Calculations on vanadium (V, which isn't a vacancy) on Si's site in β-Si3N4 (space group P63/m) (in its lowest form at each charge) with hybrid DFT (HSE06) (remark: not checked against measurements) yield a relaxation volume (charge +1, Fermi level at the valence band top) of 3.7 Å³, a relaxation volume (charge +1, Fermi level at the conduction band bottom) of 5.9 Å³, a slope of the formation energy with tensile biaxial strain in the (001) plane (charge +1, Fermi level at the valence band top) of -77 meV/%, a slope of the formation energy with tensile strain under uniaxial stress along [100] (charge +1, Fermi level at the valence band top, minimum over orientations) of -36 meV/% and a slope of the formation energy with tensile strain under uniaxial stress along [100] (charge +1, Fermi level at the valence band top, maximum over orientations) of -14 meV/%. Calculations on a Rh_{Hf} center in baddeleyite-type HfO2 (most stable configuration of each charge state) with DFT (r2SCAN) (remark: not checked against measurements) yield a relaxation volume (charge -1, Fermi level at the valence band top) of 1.2 Å³, a relaxation volume (charge -1, Fermi level at the conduction band bottom) of 0.3 Å³, a slope of the formation energy with tensile biaxial strain in the (001) plane (charge -1, Fermi level at the valence band top) of 35 meV/% and a slope of the formation energy with tensile strain under uniaxial stress along [100] (charge -1, Fermi level at the valence band top) of -51 meV/%. With DFT (r2SCAN), we obtain for the (F_{O}–N_{O}) defect complex in MgO (space group Fm-3m, #225) (most stable configuration of each charge state) (remark: the pair may not be bound; not checked against measurements) a relaxation volume (charge +2, Fermi level at the valence band top) of 7.6 Å³ and a relaxation volume (charge +2, Fermi level at the conduction band bottom) of 27.2 Å³. With DFT (r2SCAN), we obtain for a substitutional vanadium atom in diamond cubic Si (space group Fd-3m, #227) (most stable configuration of each charge state) (remark: the spin is unsure) a relaxation volume (charge 0) of 5.3 Å³, a slope of the formation energy with tensile biaxial strain in the (001) plane (charge 0, minimum over orientations) of -56 meV/%, a slope of the formation energy with tensile biaxial strain in the (001) plane (charge 0, maximum over orientations) of -10 meV/%, a slope of the formation energy with tensile strain under uniaxial stress along [110] (charge 0, minimum over orientations) of -26 meV/% and a slope of the formation energy with tensile strain under uniaxial stress along [110] (charge 0, maximum over orientations) of -5 meV/%. With hybrid DFT (HSE06), we obtain for a vanadium atom occupying a titanium lattice site in anatase TiO2 (most stable configuration of each charge state) (remark: not checked against measurements) a relaxation volume (charge -1, Fermi level at the valence band top) of 1.4 Å³ and a relaxation volume (charge -1, Fermi level at the conduction band bottom) of 1.6 Å³. With hybrid DFT (HSE06), we obtain for a Ni_{i} center in wurtzite GaN (at the lowest point of the migration energy curve) (remark: not checked against measurements) a relaxation volume (charge 0) of 12.8 Å³. With hybrid DFT (HSE06), we obtain for the (N_{P}–H_{i}) defect complex in zinc-blende GaP (space group F-43m, #216) (most stable configuration of each charge state) (remark: not checked against measurements) a relaxation volume (charge 0) of -6.6 Å³, a slope of the formation energy with tensile biaxial strain in the (001) plane (charge 0) of 41 meV/%, a slope of the formation energy with tensile strain under uniaxial stress along [110] (charge 0, minimum over orientations) of -29 meV/% and a slope of the formation energy with tensile strain under uniaxial stress along [110] (charge 0, maximum over orientations) of 69 meV/%. With DD-r²SCAN, we obtain for interstitial H next to interstitial O in β-Ga2O3 (space group C2/m) (in its lowest form at each charge) (remark: the pair may not be bound; not checked against measurements) a relaxation volume (charge +2, Fermi level at the valence band top) of 11.8 Å³ and a relaxation volume (charge +2, Fermi level at the conduction band bottom) of 26.2 Å³. With DD-r²SCAN, we obtain for a C_{i} center in 4H-SiC (most stable configuration of each charge state) (remark: the spin is unsure; not checked against measurements) a relaxation volume (charge 0) of 13.2 Å³, a slope of the formation energy with tensile biaxial strain in the (001) plane (charge 0) of -372 meV/%, a slope of the formation energy with tensile strain under uniaxial stress along [100] (charge 0, minimum over orientations) of -201 meV/% and a slope of the formation energy with tensile strain under uniaxial stress along [100] (charge 0, maximum over orientations) of -43 meV/%. With hybrid DFT (HSE06), we obtain for Co on In's site in bixbyite In2O3 (space group Ia-3) (in its lowest form at each charge) (remark: not checked against measurements) a relaxation volume (charge 0) of -7.7 Å³. Calculations on the (F_{O}–V_{O}) defect complex in sapphire (Al2O3) (most stable configuration of each charge state) with hybrid DFT (HSE06) (remark: not checked against measurements) yield a relaxation volume (charge -1, Fermi level at the valence band top) of 8.8 Å³, a relaxation volume (charge -1, Fermi level at the conduction band bottom) of 0.6 Å³, a slope of the formation energy with tensile biaxial strain in the (001) plane (charge -1, Fermi level at the valence band top) of -171 meV/%, a slope of the formation energy with tensile strain under uniaxial stress along [100] (charge -1, Fermi level at the valence band top, minimum over orientations) of -116 meV/% and a slope of the formation energy with tensile strain under uniaxial stress along [100] (charge -1, Fermi level at the valence band top, maximum over orientations) of -10 meV/%. Calculations on the (Cl_{O}–V_{O}) defect complex in quartz-type GeO2 (at the lowest point of the migration energy curve) with DFT (r2SCAN) (remark: a rival form or path lies close; not checked against measurements) yield a relaxation volume (charge +1, Fermi level at the valence band top) of 1.0 Å³ and a relaxation volume (charge +1, Fermi level at the conduction band bottom) of 7.7 Å³. Calculations on substitutional Se on the Ag site at the (111) intrinsic stacking fault in Ag (space group Fm-3m, #225) with r²SCAN (VASP) yield a relaxation volume (far from the fault) of 5.5 Å³. With r²SCAN (VASP), we obtain for Cd on Au's site at the intrinsic stacking fault on (111) in Au (space group Fm-3m) a relaxation volume (far from the fault) of 2.0 Å³. With DFT (PBEsol), we obtain for a B_{i} center in MnP-type NiSi (space group Pnma, #62) (at the lowest point of the migration energy curve) (remark: a rival form or path lies close; not checked against measurements) a relaxation volume of 5.5 Å³. Calculations on a F_{i} center in bcc W (at the lowest point of the migration energy curve) with RPBE (remark: the same calculation in PBEsol missed its lab check) yield a relaxation volume of 11.9 Å³. With hybrid DFT (HSE06), we obtain for a H_{i} center in zinc-blende AlAs (most stable configuration of each charge state) (remark: not checked against measurements) a relaxation volume (charge -1, Fermi level at the valence band top) of 0.2 Å³, a relaxation volume (charge -1, Fermi level at the conduction band bottom) of 3.5 Å³, a slope of the formation energy with tensile biaxial strain in the (001) plane (charge -1, Fermi level at the valence band top, minimum over orientations) of -7 meV/%, a slope of the formation energy with tensile biaxial strain in the (001) plane (charge -1, Fermi level at the valence band top, maximum over orientations) of 12 meV/%, a slope of the formation energy with tensile strain under uniaxial stress along [110] (charge -1, Fermi level at the valence band top, minimum over orientations) of -14 meV/% and a slope of the formation energy with tensile strain under uniaxial stress along [110] (charge -1, Fermi level at the valence band top, maximum over orientations) of 25 meV/%. Calculations on a V_{N} center in rock-salt TiN with DFT (r2SCAN) (remark: not checked against measurements) yield a relaxation volume of -0.5 Å³, a slope of the formation energy with tensile biaxial strain in the (001) plane of 14 meV/% and a slope of the formation energy with tensile strain under uniaxial stress along [100] of 6 meV/%. Calculations on the (Ge_{C}–V_{C}) defect complex in C (space group Fd-3m, #227) (at the lowest point of the migration energy curve) with DFT (PBEsol) (remark: the same calculation in r2SCAN missed its lab check) yield a relaxation volume (charge -2, Fermi level at the valence band top) of 5.6 Å³ and a relaxation volume (charge -2, Fermi level at the conduction band bottom) of 4.0 Å³. With hybrid DFT (HSE06), we obtain for the (As_{Si}–B_{Si}) defect complex in quartz (SiO2) (space group P3221, #154) (most stable configuration of each charge state) (remark: not checked against measurements) a relaxation volume (charge +1, Fermi level at the valence band top) of -23.9 Å³ and a relaxation volume (charge +1, Fermi level at the conduction band bottom) of -7.1 Å³. Calculations on an Ag_{Ga} center in InGaZnO4 (space group P2/m, #10) (ordered-cation model, ground-state structure for each q) with hybrid DFT (HSE06) (remark: not checked against measurements) yield a relaxation volume (charge +1, Fermi level at the valence band top) of 9.0 Å³ and a relaxation volume (charge +1, Fermi level at the conduction band bottom) of 12.7 Å³. Calculations on a Ti_{Al} center in B2 NiAl (space group Pm-3m, #221) with DFT (PBEsol) (remark: not checked against measurements) yield a relaxation volume of 3.0 Å³, a slope of the formation energy with tensile biaxial strain in the (001) plane of -22 meV/% and a slope of the formation energy with tensile strain under uniaxial stress along [100] of -7 meV/%. With DFT (r2SCAN), we obtain for a V_{Y} center in YSi (space group Cmcm, #63) a relaxation volume (192-site supercell) of -3.1 Å³ and a distance from the vacant site to the nearest Si atom of 2.94 Å. Calculations on the (Cu_{Zn}–V_{Zn}) defect complex in B4 ZnO (most stable configuration of each charge state) with DD-r²SCAN (remark: not checked against measurements) yield a relaxation volume (charge -2, Fermi level at the valence band top) of 1.0 Å³, a relaxation volume (charge -2, Fermi level at the conduction band bottom) of -3.9 Å³, a slope of the formation energy with tensile biaxial strain in the (001) plane (charge -2, Fermi level at the valence band top) of -13 meV/%, a slope of the formation energy with tensile strain under uniaxial stress along [100] (charge -2, Fermi level at the valence band top, minimum over orientations) of -12 meV/% and a slope of the formation energy with tensile strain under uniaxial stress along [100] (charge -2, Fermi level at the valence band top, maximum over orientations) of 1 meV/%.